DFT results

monoclinic PbMg4Te2SSe2 (space group Cm, #8) / DFT (PBEsol) / mean distance from S to its 6 nearest neighbours 2.782 Å / mean distance from Te to its 6 nearest neighbours 2.957 Å
monoclinic Pb2Sn2Te2SSe (space group Cm, #8) / DFT (r2SCAN) / mean distance from S to its 6 nearest neighbours 3.054 Å / mean distance from Te to its 6 nearest neighbours 3.206 Å
orthorhombic PbSn3Se2S2 (space group Cmmm, #65) / DFT (r2SCAN) / mean distance from S to its 6 nearest neighbours 2.981 Å
monoclinic MgCdSnSeS2 (space group Cm, #8) / hybrid DFT (HSE06) / mean distance from S to its 6 nearest neighbours 2.765 Å / mean distance from Se to its 6 nearest neighbours 2.869 Å